Formula; System; Theory; Remark; Result
a-Si₃N₄ surface bearing 4.3 NH₂ groups and 4.3 NH groups per nm²; "reaction [C2H3O2]* + MoF6 → F* + [C2H3O2]MoF5 at a full inhibitor layer of acetic acid (bound by AcOH + NH2* → C2H3O2* + NH3; 4.3 per nm²), less one molecule per cell,, 1.16 nm² supercell"; r2SCAN+rVV10; "an unconfirmed saddle; one patch of a glass that a learned potential made; the slab has a lower form"; "reacting Mo-O distance at the transition state 2.03 Å; reacting F-Si distance at the transition state 1.75 Å; reacting Mo-F distance at the transition state 2.81 Å; reacting O-Si distance at the transition state 2.94 Å"
clean tungsten (110) surface; "reaction MoO2Cl2 → MoOCl2* + O* at a full inhibitor layer of pyridine (bound by pyridine → C5H4N* + ½ H2; 4.7 per nm²), 1.48 nm² supercell"; r2SCAN+rVV10; the inhibitors move aside, over an unknown barrier; "reacting Mo-O distance at the transition state 2.76 Å; reacting Mo-W distance at the transition state 4.08 Å; reacting O-W distance at the transition state 3.21 Å"
a-Al₂O₃ (7.2 OH/nm²); "reaction MoF6 → MoF5* + F* at a full inhibitor layer of acetic acid (bound by AcOH + OH* → C2H3O2* + H2O; 5.4 per nm²), less one molecule per cell,, 1.11 nm² supercell"; r2SCAN+rVV10; "one patch of a glass that a learned potential made; the reference layer relaxed to a lower form; the slab has a lower form"; "reacting Mo-O distance at the transition state 2.08 Å; reacting F-Al distance at the transition state 1.87 Å; reacting Mo-F distance at the transition state 2.62 Å"
clean TiN(100); "reaction [C2H3O2]* + Mo(NtBu)2(NMe2)2 → NMe2* + [C2H3O2]Mo(NtBu)2(NMe2)* (Mo(NtBu)2(NMe2)2 = bis(tert-butylimido)bis(dimethylamido)molybdenum) at a full inhibitor layer of acetic acid (bound by AcOH → C2H3O2* + ½ H2; 5.6 per nm²), less one molecule per cell,, 1.78 nm² supercell"; r2SCAN+rVV10; other bonds change too; "reacting Mo-O distance at the transition state 2.17 Å; reacting N-Ti distance at the transition state 2.14 Å; reacting Mo-N distance at the transition state 2.99 Å"
a-SiO₂ (4.1 OH/nm²); "reaction [C2F3O2]* + MoO2Cl2 → Cl* + [C2F3O2]MoO2Cl at a full inhibitor layer of CF3COOH (bound by CF3COOH + OH* → C2O2F3* + H2O; 3.4 per nm²), less one molecule per cell,, 1.45 nm² supercell"; r2SCAN+rVV10; "an unconfirmed saddle; one patch of a glass that a learned potential made; the slab has a lower form"; "reacting Mo-O distance at the transition state 2.19 Å; reacting Cl-Si distance at the transition state 2.21 Å; reacting Mo-Cl distance at the transition state 2.71 Å; reacting O-Si distance at the transition state 2.00 Å"
clean cobalt (0001) surface; "reaction MoO2Cl2 → MoOCl2* + O* at a full inhibitor layer of acetylacetone (enol) (bound by Hacac → C5H7O2* + ½ H2; 2.7 per nm²), 1.47 nm² supercell"; r2SCAN+rVV10; the inhibitors move aside, over an unknown barrier; "reacting Mo-O distance at the transition state 2.83 Å; reacting Mo-Co distance at the transition state 2.74 Å; reacting O-Co distance at the transition state 1.88 Å"
amorphous Ta2O5 with 4.7 OH per nm²; "reaction [C5H7O2]* + MoCl5 → Cl* + [C5H7O2]MoCl4* at a full inhibitor layer of acetylacetone (enol) (bound by Hacac + OH* → C5H7O2* + H2O; 3.1 per nm²), less one molecule per cell,, 1.27 nm² cell"; r2SCAN+rVV10; "one patch of a glass that a learned potential made; the slab has a lower form"; "reacting Mo-O distance at the transition state 2.11 Å; reacting Cl-Ta distance at the transition state 2.61 Å; reacting Mo-Cl distance at the transition state 2.44 Å; reacting O-Ta distance at the transition state 2.73 Å"
clean molybdenum (110) surface; "reaction MoO2Cl2 → MoOCl2* + O* at a full inhibitor layer of N,N-dimethylaniline (bound by PhNMe2 → C8H10N* + ½ H2; 2.0 per nm²), 1.54 nm² supercell"; r2SCAN+rVV10; an unconfirmed saddle; "reacting Mo-O distance at the transition state (shorter of two) 1.99 Å; reacting Mo-O distance at the transition state (longer of two) 3.20 Å"
bare Pt(111); "reaction [C2H3O2]* + MoCl5 → Cl* + [C2H3O2]MoCl4* at a full inhibitor layer of acetic acid (bound by AcOH → C2H3O2* + ½ H2; 7.2 per nm²), less one molecule per cell,, 1.67 nm² cell"; r2SCAN+rVV10; -; "reacting Mo-O distance at the transition state 1.93 Å; reacting Mo-Cl distance at the transition state 2.42 Å; reacting Cl-Pt distance at the transition state 2.99 Å"